In the lab, MgO (Fm-3m) shows a band gap of 7.8 eV (magnesia). We ran MVS on MgO (space group Fm-3m) and found that its calculated band gap is 5.9 eV.
When ZrNb2Si3Ge3 (space group C2) is calculated with HSE06 hybrid DFT, the formation energy per atom is -0.5 eV/atom.
When Pb7SnS6Se2 (space group C2/m) is calculated with CAM-B3LYP, the calculated band gap is 3.0 eV.
We ran HSE06 hybrid DFT on monoclinic Rb$_{2}$Pb$_{3}$Te$_{5}$ (space group C2/m) and found that its average volume per atom is 42 Å^3/atom.